r2SCAN+rVV10 run on H-adsorbed Mo(110) (θ = 14.3 H/nm², initially adsorbate-free surface), reaction 1/2 H2(g) → H(surface), cell area 0.84 nm² (remark: this method missed its lab check) finished: cumulative average reaction energy up to this coverage, starting from zero = -0.81 eV, mean ΔE_rxn from 10.7 nm⁻² up to this coverage = -0.78 eV
HSE06//r2SCAN+rVV10 run on H-terminated Ge(111) surface, one H atop each top Ge atom, after I substitution of 0.8 H nm⁻², reaction H(surface) + 1/2 I2(g) → I(surface) + 1/2 H2(g), cell area 1.25 nm² (remark: r2SCAN+rVV10 missed its lab check on metals) finished: cumulative average reaction energy up to this coverage, starting from zero = -0.90 eV
RPBE//r2SCAN+rVV10 run on initially bare RuAl(110), after adsorbing 16.0 H per nm², reaction H(g) → H(surface), 1.00 nm² cell (remark: r2SCAN+rVV10 missed its lab check; r2SCAN+rVV10's magnetism here may be an artefact) finished: cumulative average reaction energy up to this coverage, starting from zero = -2.68 eV
HSE06//r2SCAN+rVV10 run on partially Cl-substituted Si(100)-(2×1):H (one H per dimer atom, 0.8 H nm⁻² exchanged for Cl), reaction H(surface) + 1/2 Cl2(g) → Cl(surface) + 1/2 H2(g), cell area 1.18 nm² (remark: r2SCAN+rVV10 missed its lab check on metals) finished: cumulative average reaction energy up to this coverage, starting from zero = -1.64 eV
r2SCAN+rVV10 run on β-Si3N4(0001) with 6.0 NH2 and 6.0 NH per nm², after replacing 2.0 NH2 per nm² by Cl, reaction NH2(surface) + HCl(g) → Cl(surface) + NH3(g), 1.50 nm² cell (remark: not checked against measurements) finished: cumulative average reaction energy up to this coverage, starting from zero = -0.48 eV, mean ΔE_rxn from 0.7 nm⁻² up to this coverage = -0.49 eV
r2SCAN+rVV10 run on (-111) surface of hydroxylated monoclinic ZrO2, 4.5 bridging OH groups per nm², following adsorption of 1.5 HF per nm², reaction HF(g) → HF(surface, split or whole), cell area 1.33 nm² (remark: not checked against measurements; a rebuilt layer, which a real surface needn't reach) finished: cumulative average reaction energy up to this coverage, starting from zero = -1.81 eV, mean ΔE_rxn from 0.8 nm⁻² up to this coverage = -1.81 eV
r2SCAN+rVV10 run on Si0.5Ge0.5(100)-(2×1) with one Cl per dimer atom, after F substitution of 1.6 Cl per nm², reaction Cl(surface) + 1/2 F2(g) → F(surface) + 1/2 Cl2(g), cell area 1.23 nm² (remark: this method missed its lab check on metals; one random arrangement of the alloy) finished: cumulative average reaction energy up to this coverage, starting from zero = -2.02 eV
RPBE//r2SCAN+rVV10 run on initially clean AlN(10-10) with 3.2 nm⁻² of N replaced, each by 3 Cl, reaction N(surface) + 3 HCl(g) → 3 Cl(surface) + NH3(g), cell area 0.93 nm² (remark: not checked against measurements) finished: cumulative average reaction energy up to this coverage, starting from zero = -3.05 eV, mean ΔE_rxn from 2.2 nm⁻² up to this coverage = -1.27 eV